Relaxed structures from a DFT study of these cases:
- an O vacancy with 2 N in place of 2 O beside it near the interface of Al2O3 on Al0.25Ga0.75N(0001)
- an O vacancy near the interface of Al2O3 on Al0.25Ga0.75N(0001)

They can include metastable forms and reference structures, such as a clean host or a free molecule. Learned potentials proposed many of the starting structures, and made any amorphous part.

A periodic cell (Al71Ga56H4N77O76, charge +4), relaxed in r2SCAN:
284
Lattice="11.4785 0 0 -0.4415 11.47 0 -0.3357 -0.4538 23.5157" pbc="T T T"
N 3.489 0.896 0.033
N 2.526 4.008 0.132
N 10.931 4.794 0.111
N 7.826 5.495 0.103
N 0.793 10.093 0.069
N 0.355 1.682 0.205
N 8.711 2.401 0.19
N 4.697 6.292 0.225
N 6.91 8.586 0.198
N 6.528 0.15 0.343
N 1.721 7.083 0.282
N 10.023 7.848 0.341
N 3.935 9.333 0.251
N 9.104 10.926 0.344
N 5.598 3.168 0.437
Ga 2.178 2.181 0.736
Al 5.156 1.383 0.805
Ga 10.482 3.003 0.751
Ga 7.401 3.733 0.755
Ga 4.278 4.501 0.813
Ga 1.2 5.261 0.801
Ga 9.567 6.01 0.813
Ga 6.525 6.769 0.794
Ga 2.551 10.619 0.762
Ga 10.949 11.335 0.812
Al 8.272 0.709 0.903
Al 3.467 7.587 0.851
Ga 0.342 8.355 0.852
Ga 8.653 9.098 0.906
Al 5.651 9.823 0.866
N 5.165 1.359 2.737
N 2.152 2.16 2.712
N 10.518 2.959 2.711
N 3.394 7.554 2.743
N 2.549 10.655 2.731
N 8.238 0.667 2.784
N 7.404 3.718 2.76
N 4.306 4.485 2.78
N 1.235 5.295 2.76
N 9.611 6.008 2.776
N 6.518 6.79 2.758
N 0.391 8.297 2.799
N 8.721 9.082 2.828
N 5.655 9.875 2.758
N 10.947 11.361 2.759
Ga 5.625 3.168 3.334
Al 6.509 0.15 3.37
Al 3.424 0.909 3.363
Ga 0.368 1.681 3.36
Ga 8.757 2.444 3.365
Ga 2.524 3.961 3.36
Ga 10.953 4.736 3.378
Ga 7.837 5.511 3.371
Ga 4.743 6.29 3.368
Al 1.681 7.035 3.381
Ga 10.072 7.806 3.382
Ga 6.95 8.577 3.41
Ga 3.866 9.355 3.364
Ga 0.809 10.102 3.4
Ga 9.171 10.875 3.403
N 6.526 0.145 5.269
N 3.404 0.874 5.274
N 0.321 1.701 5.318
N 8.796 2.447 5.321
N 5.641 3.187 5.292
N 2.551 3.96 5.312
N 10.944 4.685 5.339
N 7.82 5.521 5.326
N 4.799 6.293 5.323
N 1.676 7.018 5.283
N 10.042 7.827 5.342
N 3.852 9.364 5.323
N 0.833 10.107 5.349
N 6.996 8.545 5.362
N 9.18 10.813 5.361
Ga 8.29 0.649 5.929
Ga 5.175 1.395 5.91
Ga 7.416 3.695 5.886
Ga 4.323 4.489 5.904
Ga 9.63 6.011 5.894
Al 6.53 6.799 5.899
Ga 3.435 7.561 5.938
Ga 0.361 8.309 5.938
Al 8.731 9.065 5.945
Ga 5.641 9.834 5.945
Al 2.556 10.606 5.941
Ga -0.08 -0.102 5.963
Ga 2.104 2.171 5.957
Al 10.52 2.939 5.95
Ga 1.233 5.243 5.963
N 7.45 3.628 7.832
N 4.295 4.471 7.848
N 9.65 5.987 7.834
N 6.556 6.787 7.785
N 2.584 10.573 7.837
N -0.041 -0.077 7.923
N 8.302 0.664 7.883
N 5.176 1.396 7.857
N 2.079 2.207 7.929
N 10.517 2.883 7.859
N 1.272 5.205 7.938
N 3.469 7.584 7.895
N 0.38 8.286 7.889
N 8.749 9.062 7.863
N 5.621 9.825 7.909
Ga 7.857 5.464 8.332
Al 8.777 2.403 8.446
Ga 5.641 3.186 8.429
Ga 4.807 6.265 8.443
Ga 6.524 0.154 8.513
Ga 3.407 0.89 8.515
Al 0.353 1.667 8.541
Al 2.592 3.946 8.495
Ga 10.932 4.694 8.504
Ga 1.714 7.025 8.53
Ga 10.089 7.768 8.477
Ga 6.974 8.558 8.522
Al 3.874 9.349 8.492
Ga 0.826 10.068 8.544
Ga 9.217 10.86 8.495
N 7.85 5.367 10.218
N 8.806 2.384 10.334
N 5.618 3.205 10.361
N 2.679 3.969 10.406
N 4.891 6.245 10.371
N 10.102 7.736 10.422
N 3.875 9.391 10.38
N 9.244 10.85 10.44
N 6.489 0.156 10.477
N 3.376 0.861 10.477
N 0.323 1.672 10.482
N 10.885 4.689 10.479
N 1.766 7.007 10.513
N 6.957 8.602 10.539
N 0.854 10.014 10.503
Ga 7.425 3.615 10.868
Ga 1.257 5.186 10.92
Ga 5.127 1.463 11.032
Al 10.472 2.905 11.037
Al 4.428 4.524 10.977
Ga 3.593 7.575 10.974
Ga 8.804 9.078 11.01
Ga 8.3 0.631 11.057
Ga 2.102 2.21 11.069
Ga 9.479 5.989 11.056
Ga 6.696 6.694 11.064
Al 5.58 9.884 11.07
Al 2.555 10.574 11.116
Ga -0.03 -0.179 11.172
Ga 0.383 8.223 11.157
N 8.14 6.483 12.494
H 8.351 0.568 12.61
O 7.367 3.331 12.715
O 4.843 4.77 12.72
O 1.142 4.995 12.74
O 4.196 7.479 12.736
O 4.732 2.007 12.845
O 9.245 9.05 12.803
O 5.219 10.007 12.78
O 10.394 2.963 12.856
O 2.53 10.806 12.886
O 1.85 2.42 12.981
O -0.213 10.835 12.987
O 0.249 7.888 13.06
Al 5.714 3.367 13.595
Al 8.774 2.846 13.742
Al 0.484 3.568 13.652
Al 8.311 7.876 13.697
Al 4.07 6.025 13.779
Al 0.795 6.368 13.834
Al 5.176 8.502 13.896
Al 10.717 9.322 13.925
Al 4.053 10.891 13.88
Al 3.307 2.219 13.968
Al 1.604 -0.238 14.179
O 10.982 5.304 14.51
O 2.457 6.247 14.541
O 8.704 1.266 14.582
N 6.904 8.578 14.593
O 4.118 3.611 14.78
O 5.575 0.421 14.862
O 3.154 0.688 14.924
O 9.58 7.487 14.947
O 4.06 9.435 14.931
O 5.056 6.78 14.98
O 0.453 0.824 15.107
O 6.663 2.899 15.06
O 8.956 3.942 15.064
Al 9.268 5.678 15.076
O 0.75 9.694 15.1
O 9.495 10.18 15.115
Al 10.172 0.444 15.284
O 0.872 3.391 15.384
Al 7.072 1.101 15.451
O 7.501 5.831 15.637
Al 7.925 9.6 15.777
Al 6.512 7.294 15.964
Al 7.416 4.099 16.201
Al -0.057 4.771 16.293
Al 2.412 6.44 16.317
Al 4.571 0.802 16.374
O 7.313 11.087 16.437
Al 4.279 3.917 16.524
Al 0.534 1.977 16.559
O 0.74 6.282 16.573
Al 4.007 9.12 16.637
O 10.283 1.353 16.775
O 2.518 8.155 16.765
Al 0.98 9.139 16.76
O 9.79 5.72 16.858
O 7.994 8.233 16.936
O 3.776 2.3 17.036
Al 9.633 7.526 16.957
O 6.177 1.406 17.068
O 5.863 4.436 17.159
O 3.196 5.152 17.246
O 5.318 8.032 17.217
O 10.798 8.817 17.306
O 3.952 10.753 17.356
O -0.177 3.48 17.551
O 8.459 3.744 17.672
Al 7.17 0.334 17.963
O 1.52 1.359 17.994
Al 9.587 2.43 17.971
O 1.545 9.852 18.357
Al 9.045 5.276 18.578
O 8.467 1.176 18.706
Al 3.128 2.223 18.668
Al 5.851 4.625 18.93
O 9.684 7.135 18.869
Al 5.058 7.631 18.926
Al 10.272 9.287 18.977
Al 1.511 -0.057 19.129
O 5.902 10.757 19.123
O 2.094 3.62 19.2
Al 2.883 5.27 19.201
O 8.671 10.071 19.235
O -0.645 10.989 19.198
Al 0.263 3.414 19.348
O 4.617 5.958 19.25
O 1.614 6.587 19.289
O 3.728 8.776 19.258
Al 4.084 10.627 19.255
O 4.779 3.229 19.375
O 3.383 0.603 19.507
O 10.559 2.107 19.48
O 10.598 4.867 19.53
Al 1.921 8.397 19.5
Al 9.829 0.444 19.598
O 7.461 5.141 19.566
Al -0.228 6.619 19.724
Al 7.097 9.63 19.738
O 6.482 8.034 19.811
O 0.089 8.47 19.953
O 1.584 -0.316 21.041
Al 5.169 2.896 21.078
O 3.013 5.082 21.146
O 0.544 3.558 21.226
O 3.972 10.554 21.201
O 9.248 0.56 21.32
O 2.03 8.592 21.328
O 6.601 1.996 21.375
O 3.492 2.275 21.499
O 8.876 3.765 21.475
O 5.729 4.635 21.456
Al 7.536 5.04 21.497
O 10.79 6.311 21.478
O 7.214 9.68 21.516
Al 3.192 0.412 21.564
O 7.982 6.823 21.622
O 4.802 7.554 21.603
O 9.998 9.209 21.64
Al 0.461 9.531 21.63
Al 10.558 4.476 21.696
Al 8.281 2.047 21.809
Al 2.238 3.596 21.758
Al 6.6 7.996 21.751
Al 4.432 5.819 21.866
Al 3.65 8.93 21.893
Al 9.592 7.474 22.027
Al 8.725 10.408 22.036
H 0.02 1.205 22.698
H 6.204 -0.306 22.831
H 1.349 6.657 22.776

A periodic cell (Al71Ga56H4N77O76, charge +3, net moment 1 μB), relaxed in r2SCAN:
284
Lattice="11.4785 0 0 -0.4415 11.47 0 -0.3357 -0.4538 23.5157" pbc="T T T"
N 3.473 0.891 0.022
N 5.564 3.182 0.055
N 2.519 4.017 0.122
N 10.933 4.802 0.127
N 7.821 5.494 0.088
N 0.793 10.096 0.075
N 0.342 1.689 0.204
N 8.71 2.401 0.174
N 4.692 6.297 0.219
N 6.899 8.594 0.203
N 6.519 0.165 0.325
N 1.716 7.09 0.294
N 3.923 9.329 0.259
N 9.098 10.928 0.346
N 10.019 7.848 0.361
Al 5.157 1.458 0.728
Ga 2.168 2.192 0.713
Ga 7.333 3.719 0.699
Ga 10.465 3.011 0.753
Ga 4.305 4.471 0.772
Ga 1.206 5.263 0.806
Ga 9.551 6.002 0.822
Ga 6.518 6.766 0.793
Ga 2.551 10.629 0.766
Ga 10.944 11.345 0.811
Al 8.264 0.72 0.89
Al 3.465 7.58 0.857
Ga 0.338 8.361 0.862
Ga 8.643 9.102 0.911
Al 5.641 9.84 0.862
N 5.153 1.395 2.68
N 2.135 2.175 2.7
N 10.5 2.975 2.714
N 7.38 3.735 2.717
N 4.296 4.497 2.74
N 2.536 10.672 2.735
N 8.219 0.685 2.775
N 1.221 5.311 2.768
N 9.588 6.018 2.797
N 6.502 6.802 2.769
N 3.379 7.567 2.752
N 0.373 8.313 2.811
N 8.7 9.098 2.835
N 5.637 9.898 2.758
N 10.929 11.377 2.761
Al 6.482 0.187 3.344
Al 3.423 0.939 3.33
Ga 0.351 1.702 3.346
Ga 8.723 2.474 3.341
Ga 5.612 3.193 3.305
Ga 2.527 3.978 3.333
Ga 10.938 4.748 3.369
Ga 7.809 5.51 3.368
Ga 4.725 6.288 3.353
Al 1.663 7.051 3.374
Ga 10.048 7.823 3.376
Ga 6.928 8.593 3.405
Ga 3.851 9.373 3.353
Ga 0.791 10.124 3.391
Ga 9.145 10.897 3.395
N 6.504 0.181 5.26
N 3.386 0.904 5.257
N 0.294 1.726 5.317
N 8.773 2.475 5.316
N 5.618 3.213 5.278
N 2.527 3.978 5.299
N 4.766 6.32 5.336
N 1.648 7.042 5.285
N 3.829 9.395 5.325
N 0.81 10.136 5.348
N 10.92 4.708 5.35
N 7.791 5.556 5.392
N 10.014 7.857 5.353
N 6.965 8.575 5.376
N 9.151 10.837 5.364
Ga 11.371 -0.077 5.947
Ga 8.272 0.683 5.92
Ga 5.151 1.43 5.89
Ga 2.079 2.194 5.932
Al 10.491 2.958 5.938
Ga 7.387 3.694 5.856
Ga 4.296 4.501 5.876
Ga 1.22 5.257 5.934
Ga 9.634 6.043 5.872
Al 6.482 6.843 5.886
Ga 3.402 7.595 5.912
Ga 0.337 8.343 5.916
Al 8.702 9.095 5.944
Ga 5.62 9.877 5.93
Al 2.533 10.643 5.916
N 5.146 1.456 7.85
N 4.255 4.485 7.833
N 6.495 6.83 7.843
N 2.553 10.618 7.827
N -0.081 -0.052 7.916
N 8.278 0.729 7.892
N 2.039 2.233 7.922
N 10.481 2.916 7.864
N 7.417 3.696 7.87
N 1.247 5.231 7.931
N 9.627 6.022 7.889
N 3.412 7.634 7.899
N 0.335 8.324 7.877
N 8.702 9.093 7.873
N 5.588 9.875 7.915
Ga 7.829 5.519 8.046
Ga 5.608 3.233 8.441
Ga 4.71 6.274 8.383
Ga 6.497 0.223 8.486
Ga 3.38 0.935 8.494
Al 0.315 1.687 8.522
Al 8.741 2.465 8.469
Al 2.557 3.963 8.478
Ga 10.927 4.706 8.484
Ga 1.642 7.053 8.482
Ga 10.054 7.827 8.48
Ga 6.934 8.622 8.53
Al 3.841 9.405 8.452
Ga 0.79 10.106 8.516
Ga 9.174 10.898 8.494
N 4.665 6.251 10.318
N 6.46 0.264 10.439
N 8.752 2.53 10.358
N 5.629 3.297 10.383
N 2.657 3.96 10.403
N 10.09 7.807 10.425
N 3.839 9.437 10.387
N 9.18 10.88 10.444
N 3.361 0.902 10.463
N 0.273 1.681 10.467
N 10.921 4.682 10.475
N 1.666 7.037 10.507
N 0.83 10.062 10.486
N 6.871 8.689 10.575
Ga 3.44 7.631 10.789
Ga 5.101 1.527 11.043
Al 4.372 4.52 10.999
Ga 1.306 5.192 10.973
Ga 8.75 9.113 11.035
Al 5.544 10.029 11.014
Ga 8.268 0.705 11.069
Ga 2.053 2.209 11.058
Al 10.444 2.914 11.053
Ga 7.381 3.683 11.062
Al 2.512 10.635 11.1
Ga -0.087 -0.163 11.156
Ga 9.93 6.102 11.21
Ga 6.172 6.997 11.182
Ga 0.368 8.311 11.192
N 7.551 5.7 11.513
N 8.463 6.152 12.445
H 8.354 0.671 12.599
O 4.886 4.724 12.729
O 4.971 7.476 12.689
O 5.246 10.272 12.737
O 7.284 3.155 12.826
O 1.115 4.993 12.77
O 9.174 8.934 12.827
O 4.638 1.944 12.878
O 1.78 2.403 12.939
O 10.345 2.903 12.859
O 2.492 10.769 12.87
O -0.265 10.762 12.959
O 0.173 7.809 13.06
Al 5.639 3.256 13.699
Al 0.418 3.57 13.657
Al 4.339 6.106 13.712
Al 8.357 7.668 13.692
Al 8.753 2.732 13.783
Al 5.409 8.852 13.771
Al 10.682 9.261 13.915
Al 3.973 11.041 13.903
Al 3.169 2.237 14.021
Al 0.872 6.35 13.983
O 2.698 6.519 14.106
Al 1.118 11.177 14.153
O 10.955 5.082 14.463
N 6.936 8.395 14.596
O 8.678 1.181 14.658
O 4.094 3.531 14.821
O 5.538 0.451 14.945
O 3.1 0.653 14.895
O 9.588 7.321 14.924
O 4.173 9.457 14.862
O 0.439 0.769 15.081
O 8.889 3.821 15.112
O 0.742 9.63 15.057
O 9.496 10.108 15.14
O 6.588 2.854 15.176
Al 9.336 5.507 15.165
Al 10.175 0.389 15.32
O 1.037 3.307 15.33
O 4.868 6.386 15.356
Al 7.071 1.056 15.523
O 7.543 5.758 15.729
Al 7.945 9.491 15.795
O 1.053 6.263 15.873
Al 2.852 6.479 15.972
Al 6.464 7.167 16.028
Al 0.162 4.752 16.228
Al 7.383 4.029 16.301
O 7.267 10.959 16.44
Al 4.621 0.833 16.492
Al 0.613 1.943 16.556
Al 4.31 3.929 16.564
O 2.625 8.137 16.642
Al 4.076 9.153 16.598
Al 1.045 9.037 16.695
O 10.34 1.373 16.754
O 10.04 5.671 16.85
O 8.018 8.143 16.939
Al 9.639 7.428 16.975
O 3.843 2.308 17.142
O 6.25 1.355 17.157
O 3.149 5.152 17.18
O 5.357 8.06 17.223
O 5.88 4.365 17.313
O 10.867 8.67 17.267
O 3.99 10.74 17.368
O -0.021 3.499 17.511
O 8.536 3.746 17.7
Al 7.229 0.239 18.002
O 1.57 1.319 17.962
Al 9.627 2.405 17.96
O 1.55 9.777 18.294
O 8.548 1.108 18.656
Al 9.075 5.224 18.652
Al 3.304 2.254 18.846
O 9.663 7.049 18.851
Al 5.056 7.603 18.932
Al 10.333 9.288 18.904
Al 1.57 -0.088 19.058
Al 5.848 4.543 19.129
Al 2.865 5.283 19.143
O 5.944 10.673 19.144
O -0.605 10.976 19.098
O 2.14 3.617 19.205
O 4.594 5.932 19.227
O 1.565 6.577 19.191
O 8.716 10.007 19.186
Al 0.323 3.401 19.335
O 3.723 8.746 19.253
Al 4.126 10.582 19.295
O 10.61 2.099 19.441
O 3.407 0.528 19.49
O 10.647 4.837 19.53
Al 1.912 8.373 19.489
Al 9.899 0.43 19.587
O 4.798 3.153 19.575
O 7.507 5.105 19.612
Al -0.244 6.599 19.736
Al 7.159 9.544 19.729
O 6.493 7.973 19.808
O 0.072 8.447 19.933
O 1.573 -0.37 20.993
O 2.986 5.109 21.145
O 6.704 1.982 21.249
O 0.547 3.537 21.22
O 3.965 10.523 21.216
O 9.319 0.537 21.298
O 2.018 8.55 21.318
O 3.376 2.214 21.442
Al 5.211 2.836 21.44
O 5.751 4.691 21.408
O 8.921 3.763 21.486
Al 7.565 5.042 21.54
O 10.792 6.303 21.481
O 7.26 9.646 21.496
Al 3.152 0.382 21.559
O 8.003 6.835 21.63
O 4.801 7.559 21.594
Al 0.456 9.511 21.639
Al 2.235 3.594 21.747
Al 10.583 4.462 21.72
O 10.023 9.201 21.658
Al 8.323 2.037 21.792
Al 6.604 7.981 21.77
Al 4.422 5.822 21.863
Al 3.634 8.906 21.907
Al 8.748 10.4 22.042
Al 9.601 7.471 22.051
H -0.004 1.214 22.697
H 6.213 -0.304 22.814
H 1.351 6.659 22.788

A periodic cell (Al71Ga56H4N77O76, charge +1, net moment 1 μB), relaxed in r2SCAN:
284
Lattice="11.4785 0 0 -0.4415 11.47 0 -0.3357 -0.4538 23.5157" pbc="T T T"
N 3.47 0.894 0.021
N 5.56 3.184 0.048
N 2.515 4.019 0.119
N 10.931 4.801 0.117
N 7.821 5.498 0.073
N 0.791 10.095 0.074
N 0.337 1.69 0.206
N 8.706 2.402 0.165
N 4.689 6.297 0.213
N 6.899 8.6 0.196
N 6.514 0.166 0.33
N 1.711 7.089 0.297
N 3.924 9.329 0.26
N 9.095 10.932 0.343
N 10.017 7.851 0.354
Al 5.153 1.463 0.734
Ga 2.162 2.194 0.717
Ga 7.329 3.723 0.696
Ga 10.456 3.014 0.759
Ga 4.303 4.471 0.776
Ga 1.198 5.26 0.812
Ga 9.548 6.002 0.819
Ga 6.517 6.768 0.789
Ga 2.548 10.629 0.769
Ga 10.94 11.344 0.817
Al 8.261 0.723 0.894
Al 3.462 7.577 0.86
Ga 0.332 8.36 0.87
Ga 8.641 9.102 0.915
Al 5.64 9.838 0.87
N 5.139 1.391 2.683
N 2.12 2.169 2.7
N 10.482 2.971 2.716
N 7.366 3.727 2.7
N 4.283 4.491 2.741
N 2.522 10.664 2.735
N 8.207 0.681 2.776
N 1.204 5.303 2.77
N 9.575 6.012 2.779
N 6.488 6.797 2.752
N 3.365 7.558 2.753
N 0.358 8.304 2.815
N 8.688 9.089 2.834
N 5.626 9.887 2.761
N 10.916 11.369 2.763
Al 6.468 0.178 3.35
Al 3.407 0.931 3.337
Ga 5.607 3.191 3.323
Ga 2.512 3.973 3.344
Ga 0.332 1.698 3.357
Ga 8.701 2.476 3.361
Ga 10.913 4.746 3.39
Ga 7.796 5.501 3.372
Ga 4.719 6.281 3.367
Al 1.647 7.041 3.387
Ga 10.029 7.803 3.398
Ga 6.917 8.575 3.42
Ga 3.837 9.362 3.363
Ga 0.775 10.113 3.404
Ga 9.13 10.887 3.405
N 6.481 0.162 5.257
N 3.36 0.886 5.258
N 0.268 1.714 5.321
N 8.741 2.472 5.326
N 5.606 3.205 5.287
N 2.498 3.967 5.302
N 7.765 5.539 5.337
N 4.753 6.306 5.34
N 1.623 7.026 5.293
N 3.803 9.378 5.327
N 10.88 4.701 5.357
N 9.984 7.827 5.361
N 6.946 8.549 5.381
N 0.784 10.116 5.354
N 9.13 10.822 5.364
Ga 8.249 0.674 5.924
Ga 5.131 1.418 5.893
Ga 2.053 2.181 5.944
Ga 7.373 3.727 5.929
Ga 4.273 4.486 5.886
Ga 9.557 6.013 5.948
Al 6.489 6.799 5.934
Ga 3.382 7.572 5.925
Ga 0.298 8.318 5.939
Ga 5.601 9.852 5.934
Al 2.506 10.624 5.928
Ga 11.347 -0.092 5.964
Al 10.462 2.951 5.956
Ga 1.176 5.24 5.953
Al 8.684 9.073 5.958
N 5.11 1.425 7.842
N 4.216 4.463 7.835
N 6.475 6.799 7.844
N 2.516 10.589 7.835
N -0.106 -0.072 7.926
N 8.248 0.698 7.884
N 2.008 2.212 7.926
N 10.452 2.894 7.87
N 7.389 3.693 7.895
N 1.198 5.205 7.937
N 9.552 5.991 7.906
N 3.375 7.609 7.907
N 0.288 8.298 7.894
N 8.683 9.076 7.875
N 5.553 9.85 7.908
Ga 5.58 3.205 8.436
Ga 4.696 6.254 8.383
Ga 6.467 0.195 8.48
Ga 3.346 0.91 8.502
Al 0.281 1.671 8.539
Al 8.705 2.438 8.469
Al 2.515 3.948 8.491
Ga 10.859 4.701 8.533
Ga 7.772 5.509 8.514
Ga 1.597 7.024 8.494
Ga 10.006 7.774 8.528
Ga 6.912 8.59 8.516
Al 3.809 9.379 8.457
Ga 0.751 10.074 8.546
Ga 9.147 10.875 8.51
N 4.654 6.223 10.329
N 6.426 0.21 10.421
N 8.726 2.454 10.354
N 5.551 3.225 10.374
N 2.599 3.951 10.405
N 3.807 9.398 10.393
N 3.317 0.86 10.469
N 0.248 1.659 10.481
N 10.826 4.684 10.51
N 7.678 5.537 10.502
N 1.628 7.007 10.501
N 10.014 7.733 10.472
N 0.787 10.01 10.514
N 9.161 10.864 10.457
N 6.869 8.654 10.551
Ga 3.414 7.581 10.751
Ga 7.342 3.671 10.947
Ga 5.068 1.475 11.022
Al 4.33 4.49 10.991
Ga 1.192 5.175 10.97
Ga 6.325 6.853 11.032
Ga 8.743 9.091 11.04
Al 5.532 9.965 10.995
Ga 8.232 0.672 11.073
Ga 2.026 2.194 11.06
Al 10.409 2.905 11.051
Al 2.474 10.591 11.114
Ga -0.108 -0.189 11.188
Ga 9.469 5.992 11.193
Ga 0.282 8.226 11.209
H 8.233 0.634 12.606
O 4.899 4.713 12.711
O 5.192 7.413 12.695
O 5.261 10.242 12.716
O 7.316 3.271 12.772
O 1.207 4.981 12.782
O 9.187 9.02 12.842
O 4.675 1.924 12.874
O 10.363 2.904 12.867
O 2.51 10.777 12.886
O 1.803 2.378 12.955
N 8.831 6.12 13.032
O -0.252 10.78 13.002
O 0.236 7.845 13.095
Al 5.679 3.271 13.654
Al 0.444 3.588 13.652
Al 4.417 6.128 13.69
Al 8.754 2.797 13.768
Al 8.418 7.783 13.775
Al 5.483 8.833 13.752
Al 4.019 11.02 13.885
Al 3.218 2.225 14
Al 0.933 6.363 13.963
Al 10.707 9.243 13.977
O 2.769 6.556 14.084
Al 1.14 11.19 14.164
O 11.018 5.128 14.443
O 8.705 1.229 14.639
N 6.983 8.479 14.665
O 4.136 3.519 14.81
O 4.218 9.436 14.838
O 5.588 0.439 14.925
O 3.161 0.657 14.918
Al 9.33 5.586 14.905
O 9.727 7.539 15.003
O 0.487 0.798 15.104
O 6.649 2.884 15.132
O 8.941 3.869 15.107
O 0.786 9.661 15.092
O 9.526 10.176 15.183
Al 10.21 0.446 15.295
O 1.028 3.334 15.337
O 4.906 6.407 15.361
Al 7.101 1.089 15.51
O 7.587 5.828 15.726
O 1.111 6.267 15.864
Al 7.989 9.554 15.855
Al 2.902 6.491 15.953
Al 6.505 7.213 16.037
Al 0.121 4.797 16.201
Al 7.456 4.089 16.255
Al 4.617 0.841 16.442
Al 4.349 3.933 16.544
O 7.295 11.022 16.472
Al 0.628 1.983 16.555
Al 4.114 9.163 16.571
O 2.667 8.146 16.653
Al 1.089 9.052 16.714
O 10.357 1.404 16.751
O 10.034 5.709 16.793
Al 9.693 7.464 16.908
O 8.067 8.196 16.991
O 6.237 1.394 17.132
O 3.848 2.32 17.125
O 3.2 5.164 17.176
O 5.389 8.086 17.234
O 5.922 4.373 17.281
O -0.554 8.688 17.297
O 4.008 10.749 17.348
O -0.019 3.534 17.51
O 8.555 3.77 17.691
Al 7.218 0.305 18.007
O 1.581 1.348 17.979
Al 9.648 2.436 17.956
O 1.594 9.797 18.316
Al 9.106 5.272 18.591
O 8.554 1.148 18.668
Al 3.301 2.264 18.82
O 9.706 7.086 18.846
Al 5.074 7.617 18.931
Al 10.332 9.273 18.912
Al 1.575 -0.075 19.062
Al 5.877 4.552 19.089
Al 2.891 5.294 19.115
O 5.947 10.714 19.143
O -0.594 10.974 19.096
O 2.153 3.638 19.195
O 4.622 5.944 19.221
O 1.589 6.593 19.193
O 8.728 10.036 19.211
Al 0.334 3.425 19.321
O 3.746 8.756 19.271
Al 4.128 10.595 19.277
O 10.633 2.11 19.436
O 3.42 0.543 19.487
O 10.655 4.86 19.522
Al 1.934 8.387 19.499
Al 9.91 0.44 19.575
O 4.81 3.171 19.556
O 7.527 5.133 19.589
Al -0.224 6.614 19.734
Al 7.16 9.579 19.723
O 6.503 8.004 19.812
O 0.096 8.466 19.953
O 1.582 -0.358 20.997
O 3.002 5.116 21.14
O 6.708 1.99 21.237
O 0.558 3.557 21.21
O 3.973 10.536 21.217
O 9.332 0.552 21.295
O 2.034 8.56 21.327
O 3.385 2.226 21.437
Al 5.217 2.851 21.423
O 5.765 4.699 21.404
O 8.926 3.769 21.475
Al 7.575 5.054 21.517
O 10.803 6.314 21.48
O 7.257 9.671 21.496
Al 3.162 0.393 21.558
O 8.009 6.849 21.622
O 4.813 7.565 21.595
Al 0.464 9.516 21.635
Al 2.244 3.607 21.743
Al 10.586 4.471 21.709
O 10.023 9.21 21.656
Al 8.327 2.045 21.785
Al 6.613 7.998 21.765
Al 4.434 5.827 21.859
Al 3.65 8.916 21.909
Al 9.608 7.479 22.047
Al 8.752 10.413 22.037
H -0.013 1.213 22.7
H 6.208 -0.306 22.819
H 1.344 6.658 22.791
